First-principles data

According to PBEsol, a (100) slab of monoclinic As2 Ga2 Hf1 Ti1 (C2) (slab thickness = 6.7 Å) has a surface energy γ of 1.45 J/m^2.

According to optB88-vdW, a (11-20) slab of rhombohedral antimony (R-3m) (slab thickness = 10.9 Å) (remark: doubtful: it includes the strain energy of another functional's geometry) has a surface energy γ of 0.54 J/m^2.